Simulation summary

When boron at the indium position (B_In) in indium gallium zinc oxide (R3m, #160) (ordered model, charge +3, 1 unpaired electron, B relaxed off the site) is calculated with DFT (PBEsol), the B self-force constant along the softest principal axis is 21.3 eV/Å², the middle eigenvalue of the on-site force-constant matrix of B is 24.3 eV/Å² and the maximum principal value of the onsite force-constant tensor Φii of the boron atom is 27.9 eV/Å².